Simulation summary

## 180° polarization domain wall on the (010) plane of orthorhombic ZrO2 (space group No. 29, Pca2_1), with the tetragonal pattern reversed and the polar layers in register, which is locally Pbca, strained across the polar axis by 0% along a and +1.5% along b
r2SCAN+rVV10 results
d_mean(Zr) inside a domain: 2.167 angstrom
mean Zr bond length at the domain wall: 2.165 angstrom
average Zr bond length at the saddle point of domain-wall motion: 2.156 angstrom